Calculated properties

## Be1 Cd3 S2 Se2 (space group R3m)
PBEsol results
density ρ: 4.999 g/cm^3
average nearest-neighbor distance: 2.402 Å
cell parameter a: 4.034 Å
unit cell dimension c: 40.18 Å
average distance from the Cd site to its 4 nearest neighbors: 2.545 Å

## Au3 P1 Se4 (space group Pmn2_1)
PBEsol results
density ρ: 8.348 g/cm^3
average nearest-neighbor distance: 2.385 Å
cell parameter a: 7.856 Å
b-axis lattice constant: 7.198 Å
unit cell dimension c: 6.598 Å
average distance from the Au site to its 6 nearest neighbors: 2.772 Å

## Sr2InBi5 (space group I4/mmm)
PBEsol results
density ρ: 9.071 g/cm^3
average nearest-neighbor distance: 3.506 Å
cell parameter a: 7.028 Å
unit cell dimension c: 9.896 Å
average distance from the Sr site to its 12 nearest neighbors: 3.509 Å

## Ir1 Zr1 (space group Pmma)
r2SCAN results
density ρ: 13.18 g/cm^3
average nearest-neighbor distance: 2.809 Å
cell parameter a: 4.660 Å
b-axis lattice constant: 3.062 Å
unit cell dimension c: 5.005 Å
average distance from the Zr site to its 12 nearest neighbors: 2.970 Å

## Ge1 Hf3 N2 (space group P6_3/mmc)
r2SCAN results
density ρ: 12.75 g/cm^3
average nearest-neighbor distance: 2.342 Å
cell parameter a: 3.175 Å
unit cell dimension c: 18.99 Å
average distance from the Hf site to its first coordination shell: 2.251 Å

## Rh
PBEsol results
density ρ: 12.66 g/cm^3
average nearest-neighbor distance: 2.672 Å
cell parameter a: 3.779 Å
average distance from the Rh site to its 12 nearest neighbors: 2.672 Å
measured: density = 12.4 g/cm³ (fcc, 298 K), a = 3.8 Å (fcc)

## Hf2MoCoIr2Si3 (space group Amm2)
PBEsol results
density ρ: 12.49 g/cm^3
average nearest-neighbor distance: 2.463 Å
cell parameter a: 3.845 Å
b-axis lattice constant: 10.64 Å
unit cell dimension c: 6.376 Å
average distance from the Hf site to its 15 nearest neighbors: 2.948 Å

## Ag1 Cu2 Fr1 S2 (space group C2/m)
PBEsol results
density ρ: 5.089 g/cm^3
average nearest-neighbor distance: 2.427 Å
cell parameter a: 9.738 Å
b-axis lattice constant: 5.285 Å
unit cell dimension c: 6.622 Å
conventional unit-cell parameter β: 91.37 °